Calculated properties

formula & symmetry & case & theory & remark & result \\
\hline
excess hydrogen atom in a-W$_{64}$B$_{20}$N$_{16}$ & - & single-cell value, topmost saddle of the optimal percolation path, neighbors W (1.74 Å), W (1.79 Å), W (1.86 Å) & r2SCAN meta-GGA & a learned potential made the glass & lowest (imaginary) vibrational frequency of H in the frozen host, of three modes 596 cm-1; frequency of the second-lowest of the three hydrogen vibrational modes with the host held fixed 1398 cm-1; ω$_{max}$ of the three H vibrational modes in the frozen-host approximation 2134 cm-1 \\
amorphous Ga-Zn-O with Ga:Zn = 1:1 & - & O atom (bonded to 3 Zn; 2.51 Å from the defect) at an O vacancy holding one H (charge -1; as H on metal; the missing O was bonded to 2 Ga and 1 Zn; nearest metals Ga at 1.7 Å, Ga at 2.0 Å, Zn at 2.2 Å, Ga at 3.6 Å and Ga at 3.6 Å) & LAK on r2SCAN geometries & such values missed their lab check; a learned potential made the glass; metals trap two of the electrons & ¹⁷O QCC (C_Q) 3.46 MHz \\
hafnium nitride & Fm-3m, cubic & Sb in solid solution, chemical-potential range limited by precipitation of the pure elements or by vacancies forming spontaneously, without other compounds as competing phases & RPBE on r2SCAN geometries & not checked against measurements & equilibrium activation energy for diffusion by the interstitial mechanism, relative to its most stable site (Hf-rich limit) 8.84 eV; equilibrium activation energy for diffusion by the interstitial mechanism, relative to its most stable site (N-rich limit) 9.60 eV \\
SiH3(NMe2) adsorbed on InP(100)-(2×2), ending in P dimers with one H each & - & molecularly adsorbed at 0.72 per nm² & RPBE-D3//r2SCAN+rVV10 & not checked against measurements & ΔE$_{ads}$ (negative means binding) -0.49 eV \\
clean β-Ga$_2$O$_3$(010) surface & - & reaction Ga* + 3 HCl(g) + PEt3(g) → Ga vacancy holding 3 H + GaCl3(PEt3)(g) at a top Ga atom (originally bonded to 3 O), 1.37 nm² surface cell & RPBE//r2SCAN+rVV10 & not checked against measurements; the surface is metastable, as it has a lower form & overall energy of reaction per atom etched -5.12 eV \\
silicon & - & Sn–Pt complex (SnSi–PtSi), charge +1, spin 1/2, about Cs symmetry, nucleus: Si with 4 Si at 2.34 to 2.36 Å, 6.14 Å from the atom with the most spin, mean of 2 alike & PBEsol on HSE06 geometries & the isotropic part lacks core polarization & ²⁹Si isotropic hf coupling (A$_{xx}$ + A$_{yy}$ + A$_{zz}$)/3 -19.6 MHz; ²⁹Si anisotropic HFCC A$_{aniso}$ (A∥ = A$_{iso}$ + 2A_aniso) -4.52 MHz \\
amorphous Ga-Zn-O with Ga:Zn = 1:2 & - & Ga atom (bonded to 4 O at 1.84 to 1.86 Å), pristine, quenched model 4 & LAK on r2SCAN geometries & such values missed their lab check; a learned potential made the glass & gallium-71 quadrupolar coupling C_Q 10.2 MHz \\
amorphous In-Ga-Zn oxide (In:Ga:Zn = 2:1:3) & - & Zn atom (with a share of the trapped electrons; neighbours O at 1.95, 2.02 and 2.03 Å; nearest metal Ga at 2.53 Å; 1.72 Å from the defect) at an O vacancy (charge 0; the missing O was bonded to 1 Ga and 3 Zn; nearest metals Ga at 1.6 Å, Zn at 1.7 Å, Zn at 1.9 Å, Zn at 2.4 Å and Zn at 3.4 Å) & r2SCAN meta-GGA & a learned potential made the glass & Δn$_s$ in the atomic sphere relative to the same atom without the defect 0.06 \\
free-standing (001) slab of polar orthorhombic (Pca21) HfO$_2$ with 6 cation layers & - & 1×2 slab, polar c axis, OH⁻ and H⁺ adsorbed on the positive and negative faces respectively (2 each), 1 Be-for-Hf substitution and 1 O vacancy, counts per 52 Å² cell, dopants mid-slab & r2SCAN+rVV10 & not checked against measurements; includes a rearrangement of a face; sensitive to the arrangement of H; its sign can depend on which middle layer the dopants took & doping-induced shift of the vacuum level at the positive polar face relative to that at the negative polar face -1.70 eV \\
MoOF$_4$* → MoF$_4$* + O* on Mo(110) precovered with 10.7 H/nm² & - & surface cell area 1.12 nm² & r2SCAN+rVV10//rev-vdW-DF2 & the same calculation in rev-vdW-DF2 missed its lab check on clean surfaces' barriers & activation energy from the adsorbed reactant 0.20 eV; E$_a$,app (from the gas-phase reactant) -3.28 eV; transition-state energy relative to that on the clean surface, both referenced to the gas phase 0.79 eV \\
Mo3Si & Pm-3n & Au migration by the vacancy mechanism, on Mo's site, paired with a vacancy of Mo & r2SCAN meta-GGA & not checked against measurements; an upper bound; activation energies built on it missed their lab check & migration energy along [010] 3.32 eV; E$_m$ (3D), upper bound 3.67 eV; peak energy of the highest impurity–vacancy exchange step, measured from the most strongly bound impurity–vacancy pair 1.74 eV \\
monoclinic hafnium oxide & - & Sn–Lu complex (SnHf–LuHf), charge state -1 & r2SCAN meta-GGA & - & q$_{Bader}$(O) for one atom 4.2 Å from the defect center -1.37 e \\
threefold-coordinated Ge atom with one dangling bond and three O neighbours, near the interface between GeO$_2$ and Ge(001) & - & 3.7 Å into the amorphous GeO2 from interface 2, total charge 0, reaction: Ge• + H2O → Ge-OH + H & HISS & one path at one site in one model; the released atom ends up bonded, not free; the reactants have a lower arrangement; not checked against measurements & E$_{IS}$ relative to neutral DB + H$_2$O(g) -0.16 eV \\
gallium arsenide & - & interstitial Mn atom (Mn$_\text{i}$), 1 × 10^20 defects per cm^3, each with charge +2 and 5 unpaired electrons, no phonon scattering by free carriers & HSE06 (partly with r2SCAN force constants) + T-matrix and Boltzmann transport & the same calculation in r2SCAN missed its lab check on dopants that give free carriers; the defect's scattering is probably a little low; leaves out scattering by the defect's spin or reorientation & lattice thermal conductivity at 300 K with a boundary scattering length of 20 nm 5.78 W/(m K); lattice thermal conductivity at 300 K with a boundary scattering length of 100 nm 11.7 W/(m K); lattice thermal conductivity at 300 K with a boundary scattering length of 1000 nm 21.7 W/(m K) \\
initially bare TiN(100), after adding 8.4 O per nm² & - & one impact of a neutral 25 eV Ar atom, incident along the normal, aimed at a point 0.1 Å from the highest Ti atom, on a line that passes 0.10 Å from Ti at the top and 1.90 Å from O 0.2 Å above the top, slab at 0 K, at the moment of the greatest force on the projectile & RPBE on r2SCAN geometries & not checked against measurements; one trajectory, not a mean & potential energy with respect to the substrate at rest and the projectile at infinite separation 15.99 eV \\
amorphous In-Zn-O with In:Zn = 1:2 & - & O atom (bonded to 1 In and 3 Zn; 3.29 Å from the defect) at an O vacancy with one H 2.9 Å away (charge -1; as H on metal; the missing O was bonded to 4 Zn; the metals nearest to the vacant site are Zn at 1.5 Å, Zn at 1.6 Å, Zn at 1.8 Å, Zn at 2.3 Å and Zn at 3.2 Å) & LAK on r2SCAN geometries & such values missed their lab check; a learned potential made the glass; it may ionize in a larger cell; metals trap two of the electrons, and in HSE06 such forms are almost never as stable as charge +1 & ¹⁷O QCC (C_Q) 3.12 MHz \\